DFT results

Ca2RhAl3 (space group R-3m) by PBEsol → density of states within about 0.4 eV of the Fermi level 0.519 states/eV per atom
La8PtPd5 (space group I-4), neutral lanthanum vacancy (next to 2 Pd and 1 Pt), 28-atom cell by r2SCAN+SOC → density of states within about 0.4 eV of the Fermi level 0.875 states/eV per atom
TiPdTe4 (space group P-3m1), lead incorporated on the titanium sublattice, 1 in 4 by r2SCAN+SOC → density of states within about 0.4 eV of the Fermi level 0.394 states/eV per atom
Co7Ag5Cu2 (space group P3m1), cadmium incorporated on the copper sublattice (site 2 of 2), 25% Cd by r2SCAN → density of states within about 0.4 eV of the Fermi level 0.625 states/eV per atom, spin polarisation near the Fermi level -57.19 %, net spin moment of the cell 26.58 μB, largest spin moment on one atom 2.057 μB
YNi2In (space group P63/mmc) by HISS → density of states within about 0.4 eV of the Fermi level 0.451 states/eV per atom
Rh3In (space group I4/mmm) by PBEsol → density of states within about 0.4 eV of the Fermi level 1.036 states/eV per atom
Hf2ZrNbN4 (space group Pmm2), tantalum incorporated on the niobium sublattice, 1 in 4 by r2SCAN → density of states within about 0.4 eV of the Fermi level 0.316 states/eV per atom
Ru2NiAl2 (space group I4mm), neutral aluminum on the ruthenium site (next to 8 Al, 1 Ni and 5 Ru), 25-atom cell by LDA → density of states within about 0.4 eV of the Fermi level 0.919 states/eV per atom
Sn5Te7 (space group P-3m1), bromine incorporated on the tellurium sublattice (site 1 of 4), 1 in 21 by HSE06 → density of states within about 0.4 eV of the Fermi level 0.448 states/eV per atom
Sn2Pt3S3Se7 (space group P3m1), neutral S-on-Se antisite (site 3 of 7), 45-atom cell by r2SCAN+rVV10 → density of states within about 0.4 eV of the Fermi level 0.116 states/eV per atom
CaRuFeP2 (space group I-4m2), neutral native iron interstitial, 25-atom cell by PBEsol → density of states within about 0.4 eV of the Fermi level 0.480 states/eV per atom, spin polarisation near the Fermi level -8.85 %, net spin moment of the cell 1.137 μB, largest spin moment on one atom 0.816 μB
La4SbP2Se (space group P2/m), arsenic incorporated on the phosphorus sublattice (site 1 of 2), 1 in 8 by MS-PBEl → density of states within about 0.4 eV of the Fermi level 0.304 states/eV per atom
V6AlSn (space group Pm-3) by optB88-vdW (remark: doubtful: the average over energy may be far from the value at the Fermi level itself, and can even change the other way) → density of states within about 0.4 eV of the Fermi level 1.448 states/eV per atom
Mo4ReS5Se5 (space group P1), chlorine incorporated on the selenium sublattice (site 4 of 5), 1 in 10 by HSE06+D3(BJ) (remark: doubtful: the cells may differ in a second way, such as a distortion that only some of them made, so their differences needn't come from the stated change) → density of states within about 0.4 eV of the Fermi level 0.113 states/eV per atom, spin polarisation near the Fermi level -2.79 %, net spin moment of the cell 1.002 μB, largest spin moment on one atom 0.639 μB
Y8Ge3SbTe4 (space group R-3m) by TASK → density of states within about 0.4 eV of the Fermi level 0.184 states/eV per atom
Sc6AsS5 (space group C2/m) by HSE06 → density of states within about 0.4 eV of the Fermi level 0.388 states/eV per atom